Task: estimate the BEEF-vdW result for cubic ScPtAgIn [F-43m].
Answer: volume 19 Å³ per atom

Q: What does DFT-PBEsol give for cubic HgAt [F-43m]?
A: The volume is 47 Å³ per atom.

Task: estimate the DFT-PBEsol result for monoclinic YLu3Sb2S2 [Cm].
Answer: volume 23 Å³ per atom

Q: What does DFT (r2SCAN) give for cubic MnGa4 [Im-3m] (ε_biax = +2% in the (001) plane)?
A: The volume is 18 Å³ per atom.

Task: estimate the DFT (r2SCAN) result for cubic ordered Mg0.75Cd0.25 [Fm-3m].
Answer: volume 21 Å³ per atom

Task: estimate the DFT (LDA) result for rhombohedral ordered Mg0.4Cd0.6S0.6Te0.4 [R3m].
Answer: volume 27 Å³ per atom

Task: estimate the rigid-ion Morse (force field) result for orthorhombic BaCa2O3 [Immm].
Answer: volume 16 Å³ per atom

Task: estimate the hybrid DFT (HSE06) result for tetragonal CuAgCdSnS4 [I-4].
Answer: volume 23 Å³ per atom

Task: estimate the MACE-MPA-0 (machine-learned potential) result for rhombohedral ScAgSeTe [R-3m] (at 1 gigapascals).
Answer: volume 25 Å³ per atom

Q: What does DFT (r2SCAN) give for orthorhombic ordered InP0.5As0.5 [Pmn2_1]?
A: The volume is 27 Å³ per atom.

Task: estimate the DFT (LDA) result for trigonal B3As2N [P3m1].
Answer: volume 11 Å³ per atom

Q: What does DFT-PBEsol give for Fe4Pd3Pt [C222]?
A: The volume is 13 Å³ per atom.